DFT results

* Hf2SnO6 (P21/c): r2SCAN+rVV10 ΔEf -3.2 eV per atom